{"compound": "the reaction CH3CH(CH3)CH(CH3)CH3* → CH3CH(CH3)C(CH3)CH3* + H* on Al-terminated RuAl(100)", "method": "RPBE//rev-vdW-DF2", "transition-state energy relative to the gas-phase reactant [eV]": 2.33}
{"compound": "non-crystalline Al₂O₃ with 7.2 surface OH groups per square nanometer", "system": "reaction Hf(NO3)4 → Hf(NO3)3* + NO3*, surface cell area 1.11 nm², p = 10 Pa", "method": "transition-state theory on HSE06-D3(BJ)//r²SCAN+rVV10", "remark": "r2SCAN+rVV10 missed its lab check on sticking probabilities; a lower path may exist; includes a surface proton's move; one patch of a glass that a learned potential made; other bonds change too; the slab has a lower form; with estimated vibrations", "log10(k/s⁻¹) from the adsorbed state at 250 °C": -4.0}
{"compound": "IrO2", "space_group": "P42/mnm", "system": "H migration by the interstitial mechanism", "method": "r²SCAN+rVV10 on rescaled r²SCAN geometries", "remark": "not checked against measurements", "diffusion barrier along [001] without ZPE correction [eV]": 0.93, "migration energy E_m along [001] including r2SCAN ZPE [eV]": 0.78}
{"compound": "an extra Cl atom in amorphous Ta4N5", "system": "in one cell, at the most stable site, with nearby atoms Ta 2.40, Ta 2.50, N 2.52, Ta 2.52, N 2.69, N 2.72, Ta 2.82, Ta 2.95 Å away", "method": "r²SCAN", "remark": "a most stable site has a host atom moved to another place, and a lower one may have been missed; a learned potential made the glass", "frequency of the lowest of three localized Cl vibrations with the host held fixed [1/cm]": 263, "rigid-host ν_vib(Cl) for the middle of the three modes [1/cm]": 283, "highest of the three local vibrational mode (LVM) frequencies of Cl in the frozen host [1/cm]": 347}